[DFT-PBEsol] CrTiZrN₃ (chromium titanium zirconium nitride) in I4mm, (110) surface plane, 4.3 Å film: specific surface energy = 1.34 J/m2
[DFT-r2SCAN] LiRhSe₂ (lithium rhodium selenide) in P-3m1, neutral interstitial Ar, 36-atom cell: median energy of optical excitations = 2.388 eV
[rev-vdW-DF2] (11-20)-oriented body-centered cubic V surface, 10.7 Å film: electronic DOS in a window of about ±0.2 eV centered on the Fermi energy = 1.668 states/eV per atom
[DFT (LDA)] Pt-Au compound PtAu₃ in R-3m, (11-20) surface plane, 4.3 Å film: workfunction = 5.35 eV
[DFT-r2SCAN] (001)-oriented gamma-LiFeO₂ surface, 8.1 Å film: specific surface energy = 0.94 J/m2
[GW (G₀W₀@HSE06)] CdI2-type NiO₂: calculated widest band gap in the vicinity of the Fermi level = 2.940 eV, calculated ε(lowest unoccupied) − ε(highest occupied) = 2.940 eV
[DFT-HSE06] VCrCl₄I₂ in C2/m (remark: not the ground state; doubtful: it includes the strain energy of another functional's geometry): heat of formation = -1.29 eV/atom
[DFT-r2SCAN] B₆P₅Sb in Cm, neutral antisite Sb on the P sublattice (site 4 of 5), 48-atom cell, from the pure elements: E_form = 2.30 eV
[DFT-r2SCAN] Co₃PtNi₂Cu₂Al₈ in I4mm: electronic DOS in a window of about ±0.4 eV centered on the Fermi energy = 0.288 states/eV per atom, spin polarisation of the electronic states near the Fermi level = 12.73 %, maximum site-projected spin moment = 1.131 μB, excess enthalpy over a mechanical mixture of P4mm Co₂NiCuAl₄ and P4mm Pt₂NiCuAl₄ = -22.98 meV per atom
[DFT-r2SCAN] Sc₂InN₃ (scandium indium nitride) in Cmcm, (001) surface plane, 4.5 Å film: ionization potential = 4.22 eV
[DFT-PBEsol] Ti5Ta3N4 in P4mm, Nb substituting for Ti (site 1 of 5), 1 in 20: electronic DOS in a window of about ±0.4 eV centered on the Fermi energy = 0.733 states/eV per atom
[DFT-HSE06] Zr-Fe-Au compound Zr₃Fe₂Au, slab model of the (101) surface, about 9 Å thick (on the ordered crystal's own axes), with Mn for the outermost Fe: workfunction = 3.58 eV
[DFT-r2SCAN] Sr-Zn-Ga-Al compound Sr₂ZnGa₃Al₄ in P-4m2, Au dopant on a Ga site (4-fold site), 1 in 12: substitution energy E_sub = -0.65 eV
[DFT-PBEsol] V-Au compound VAu₃ in P4/nmm, (110) surface plane, 11.0 Å film: average nearest-neighbour interatomic distance = 2.650 angstrom, film thickness measured between the outermost atomic centers = 8.907 angstrom, separation of the closest pair of atoms = 2.321 angstrom
[DFT-PBEsol] Ta-Nb-W compound TaNb₂W₈ in C2/m, (001) surface plane, 13.7 Å film: electronic DOS in a window of about ±0.2 eV centered on the Fermi energy = 0.744 states/eV per atom
[DFT-HSE06] Cu₂MoSe₄ (copper molybdenum selenide) in P-42m, freestanding sheet, 2 layers: ionization potential = 5.85 eV
[vdW-DF-cx] MnTi₂S₄ (manganese titanium sulfide) in C2/m (remark: doubtful: it includes the strain energy of another functional's geometry): heat of formation = -1.40 eV/atom
[r2SCAN+SOC] Sr2Pd3Ge in R-3m, neutral Ge-on-Pd antisite, 24-atom cell: electronic DOS in a window of about ±0.4 eV centered on the Fermi energy = 0.413 states/eV per atom
[HSEsol] Sc4AgZn5 in P4/mmm: calculated electronic band gap = 0.00 eV
[DFT-r2SCAN] Li2UN2 in P-3m1, P substituting for N, 1 in 18: electronic DOS in a window of about ±0.4 eV centered on the Fermi energy = 0.367 states/eV per atom, spin polarisation of the electronic states near the Fermi level = 95.19 %, net μ_spin per cell = 18 μB, maximum site-projected spin moment = 1.670 μB
[DFT-r2SCAN] Ca-Zn-Al compound Ca₅Zn₂Al in Fmmm, neutral antisite Zn on the Al sublattice, 32-atom cell: mean outward displacement of first-shell atoms from the defect site = -0.021 angstrom, largest atomic shift in the host crystal = 0.107 angstrom
[HSE03] Au2Al in Fm-3m, (110) surface, 17.0 Å film (remark: doubtful): workfunction = 4.57 eV
[mTASK] BaCuAs (barium copper arsenide) in P2₁3, (001) surface plane, 13.2 Å film: ionization potential = 2.25 eV
[DFT-HSE06] La-Ta-Ir compound LaTa₂Ir₂ in I4/mmm, Au dopant on an Ir site, 1 in 10: electronic DOS in a window of about ±0.4 eV centered on the Fermi energy = 0.512 states/eV per atom
[DFT-PBEsol] AlGa₃S₄Se₂ in Cm: polycrystalline longitudinal sound velocity = 3.890 km s⁻¹, aggregate shear-wave velocity V_S = 2.308 km s⁻¹, elastic Debye temperature θ_D = 262.1 K
[N12] Ta₂Si (tantalum silicide) in I4/mcm, Ru dopant on a Ta site, 1 in 16 (remark: doubtful: it includes the strain energy of another functional's geometry): substitution energy E_sub = 0.44 eV
[DFT-HSE06] AcZn₂PN₄ in I-42m, neutral vacant N site, 32-atom cell, from the pure elements (remark: doubtful: it includes the strain energy of another functional's geometry): E_form = 3.72 eV
[DFT-PBEsol] MgCdGe₂P₄ in I-4, Zn dopant on a Cd site, 1 in 5: substitution energy E_sub = -0.28 eV
[SevenNet-l3i5 (machine-learned potential)] V-Al-Sn compound V₁₂Al₃Sn in Fm-3: heat of formation = -0.13 eV/atom
[DFT-HSE06] VW₄Si₁₀ (vanadium tungsten silicide) in Fmmm: electronic DOS in a window of about ±0.4 eV centered on the Fermi energy = 0.192 states/eV per atom
[DFT-r2SCAN] In₇GaAsSb₇ in Cm, Te dopant on a Sb site (site 1 of 7), 1 in 21: lattice parameter a = 7.934 angstrom, lattice parameter b = 4.573 angstrom, lattice constant c = 29.95 angstrom, average of the 4 shortest interatomic distances from the doping site = 2.933 angstrom, relative change in volume per atom = 0.694 %
[DFT-r2SCAN] MgZn₅S₅Se in R3m, P dopant on a S site (site 4 of 5), 1 in 20: lattice parameter a = 3.867 angstrom, lattice constant c = 57.41 angstrom, average of the 4 shortest interatomic distances from the doping site = 2.423 angstrom, relative change in volume per atom = 0.310 %